Calculated properties

magnesium beryllium sulfide (MgBe3S4) in I-42m by diffusion Monte Carlo on cohesion (with LDA's fixed nodes, against r²SCAN+rVV10) → DMC correction to the cohesive energy -0.26 eV per atom
magnesium selenate in Cmcm by diffusion Monte Carlo on cohesion (with LDA's fixed nodes, against r²SCAN) → DMC correction to the cohesive energy -0.05 eV per atom
beryllium phosphide in Ia-3 by diffusion Monte Carlo on cohesion (with LDA's fixed nodes, against r²SCAN+rVV10) → DMC correction to the cohesive energy -0.43 eV per atom
barium magnesium antimonide (BaMg2Sb2) in P-3m1 by diffusion Monte Carlo on cohesion (with LDA's fixed nodes, against r²SCAN) → DMC correction to the cohesive energy -0.09 eV per atom
RbSb2Se4 in P-1 by diffusion Monte Carlo on cohesion (with LDA's fixed nodes, against r²SCAN+rVV10) → DMC correction to the cohesive energy -0.12 eV per atom
ScHSe in P-6m2 by diffusion Monte Carlo on cohesion (with LDA's fixed nodes, against r²SCAN+rVV10) → DMC correction to the cohesive energy -0.21 eV per atom
Li4P4O8N4H4·4H2O in P-1 by diffusion Monte Carlo on cohesion (with LDA's fixed nodes, against r²SCAN) → DMC correction to the cohesive energy 0.03 eV per atom
3R-zirconium dichloride in R3m by diffusion Monte Carlo on cohesion (with LDA's fixed nodes, against r²SCAN+rVV10) → DMC correction to the cohesive energy -0.02 eV per atom
TeSeO4 in P21 by diffusion Monte Carlo on cohesion (with LDA's fixed nodes, against r²SCAN+rVV10) → DMC correction to the cohesive energy -0.31 eV per atom
calcium aluminum arsenide (Ca3AlAs3) in Pnma by diffusion Monte Carlo on cohesion (with LDA's fixed nodes, against r²SCAN) → DMC correction to the cohesive energy -0.27 eV per atom
beryllium silicate in R-3 by diffusion Monte Carlo on cohesion (with LDA's fixed nodes, against r²SCAN) → DMC correction to the cohesive energy -0.08 eV per atom
pretulite (scandium phosphate) by diffusion Monte Carlo on cohesion (with LDA's fixed nodes, against r²SCAN) → DMC correction to the cohesive energy -0.03 eV per atom